Computed values

## hcp Ru (11-23)[1-100] symmetrical tilt grain boundary containing Al, 1.21 solute atoms/nm²
RPBE results
remark: the same calculation in r2SCAN missed its lab check
most negative segregation energy among the sites, from the most stable site in bulk Ru (negative = attractive): -0.75 eV